Calculated properties

Formula; Space group; Case; Method; Result
Cu3Ir4O12; Im-3, #204; -; r²SCAN+U; "Ir NQCC (absolute value) 228 MHz; max. NQR freq. (Ir) 114 MHz"
MgScGaO4; Imma, #74; vanadium at the magnesium position, in the growth that favours it most; r²SCAN with HSE06 band edges; formation energy ΔEf with the Fermi level at the center of the bandgap -0.97 eV